First-principles data

When a neutral Al vacancy (site 1 of 2) in orthorhombic ordered Sc₀.₂₅Al₀.₇₅N [#38] (64-atom host supercell, chemical potentials taken from the elemental phases) is calculated with DFT-HSE06, the formation energy is 9.30 eV.
We ran PET-OMat-S (machine-learned potential) on tetragonal BaCuPS₄ [#82] and found that its atomic volume is 26.9 A^3/atom.